{"formula": "FrAg3S2", "sg": "P-3m1", "case": "neutral silver self-interstitial, 36-atom cell, from the pure elements", "xc": "r²SCAN+D4", "remark": "doubtful: it includes the strain energy of another functional's geometry", "ΔE_f [eV]": 1.3}
{"formula": "Sr7H12Br2", "sg": "P-6", "case": "neutral hydrogen vacancy (14-fold site), 63-atom cell, from the pure elements", "xc": "HSE06", "ΔE_f [eV]": 1.2}
{"formula": "ScCoAl5", "sg": "P4/mmm", "case": "neutral aluminum vacancy (12-fold site), 28-atom cell, from the pure elements", "xc": "r²SCAN+rVV10", "ΔE_f [eV]": 2.1}
{"formula": "HfCu8In3", "sg": "P3m1", "case": "neutral Cu vacancy (site 1 of 4), 36-atom cell, from the pure elements", "xc": "r2SCAN", "ΔE_f [eV]": 1.1}
{"formula": "ScHfPtPd", "sg": "F-43m", "case": "neutral hafnium vacancy, 32-atom cell, from the pure elements", "xc": "r2SCAN", "remark": "doubtful", "ΔE_f [eV]": 0.6}
{"formula": "Pd2AgZn", "sg": "Fm-3m", "case": "neutral palladium antisite on the silver site, 32-atom cell, from the pure elements", "xc": "PBEsol", "ΔE_f [eV]": 0.1}
{"formula": "YLuS3", "sg": "Cmcm", "case": "neutral He interstitial, 30-atom cell, from the pure elements", "xc": "r2SCAN", "ΔE_f [eV]": 1.3}
{"formula": "In3NP2", "sg": "P3m1", "case": "neutral indium vacancy (site 4 of 6), 36-atom cell, from the pure elements", "xc": "vdW-DF", "remark": "doubtful: it includes the strain energy of another functional's geometry", "ΔE_f [eV]": 1.9}
{"formula": "V5B2Ge", "sg": "I4/mcm", "case": "neutral boron self-interstitial, 32-atom cell, from the pure elements", "xc": "HSE06", "remark": "doubtful: it includes the strain energy of another functional's geometry", "ΔE_f [eV]": 1.1}
{"formula": "In4Ga2AlP7", "sg": "R3m", "case": "neutral phosphorus vacancy (site 3 of 7), 42-atom cell, from the pure elements", "xc": "HSE06", "remark": "doubtful: it includes the strain energy of another functional's geometry", "ΔE_f [eV]": 2.9}
{"formula": "ordered NbWS2.5Se1.5", "sg": "Cm", "case": "neutral selenium vacancy (site 3 of 3), 24-atom cell, from the pure elements", "xc": "HSE06", "remark": "doubtful: it includes the strain energy of another functional's geometry", "ΔE_f [eV]": 3.4}
{"formula": "CdHg2Zn3Te6", "sg": "Cm", "case": "neutral Hg vacancy (site 2 of 2), 36-atom cell, from the pure elements", "xc": "HSE06", "remark": "doubtful: it includes the strain energy of another functional's geometry", "ΔE_f [eV]": 2.5}
{"formula": "ordered W0.5Mo0.5Rh", "sg": "Pmm2", "case": "neutral tungsten vacancy, 32-atom cell, from the pure elements", "xc": "HSE06", "remark": "doubtful: it includes the strain energy of another functional's geometry", "ΔE_f [eV]": 3.2}
{"formula": "Y2PdAu3Ga4", "sg": "P-4m2", "case": "neutral Ga vacancy (site 3 of 3), 30-atom cell, from the pure elements", "xc": "PET-MAD-S 1.6 (machine-learned potential)", "ΔE_f [eV]": 1.6}
{"formula": "MgZnO2", "sg": "P-421m", "case": "neutral O vacancy (next to 1 Mg and 3 Zn), 32-atom cell, from the pure elements", "xc": "r2SCAN", "ΔE_f [eV]": 4.6}
{"formula": "MgTaRuCo", "sg": "F-43m", "case": "neutral ruthenium antisite on the magnesium site, 32-atom cell, from the pure elements", "xc": "rVV10", "remark": "doubtful: it includes the strain energy of another functional's geometry", "ΔE_f [eV]": 1.6}
{"formula": "TaOCl2Br", "sg": "C2/m", "case": "neutral Ta vacancy, 30-atom cell, from the pure elements", "xc": "HSE06+D3(BJ)", "remark": "doubtful: it includes the strain energy of another functional's geometry", "ΔE_f [eV]": 11.5}
{"formula": "CaAuAl", "sg": "P31m", "case": "neutral gold antisite on the calcium site, 27-atom cell, from the pure elements", "xc": "PBEsol", "ΔE_f [eV]": 1.3}
{"formula": "Si6C", "sg": "R3m", "case": "neutral silicon vacancy (site 10 of 12), 42-atom cell, Si-rich", "xc": "HSE06", "remark": "doubtful: it includes the strain energy of another functional's geometry", "ΔE_f [eV]": 3.3}
{"formula": "ordered GaTe0.125Se0.375S0.5", "sg": "Pm", "case": "neutral selenium vacancy (site 1 of 3), 32-atom cell, from the pure elements", "xc": "r²SCAN+D4", "ΔE_f [eV]": 3.3}
{"formula": "CaOCl", "case": "neutral oxygen vacancy in a sheet, 24-atom cell, from the pure elements", "xc": "PBEsol", "ΔE_f [eV]": 0.8}
{"formula": "FeCoAl", "sg": "P3m1", "case": "neutral iron antisite on the cobalt site (8-fold site), 36-atom cell, from the pure elements", "xc": "mBEEF", "remark": "doubtful: it includes the strain energy of another functional's geometry", "ΔE_f [eV]": 0.3}
{"formula": "Mg4GaSn3", "sg": "P4/mmm", "case": "neutral gallium antisite on the magnesium site (13-fold site), 32-atom cell, from the pure elements", "xc": "PET-MAD-S 1.6 (machine-learned potential)", "ΔE_f [eV]": 0.6}
{"formula": "UPS", "sg": "P4/nmm", "case": "neutral phosphorus vacancy, 24-atom cell, from the pure elements", "xc": "r2SCAN", "remark": "doubtful: it includes the strain energy of another functional's geometry", "ΔE_f [eV]": 1.6}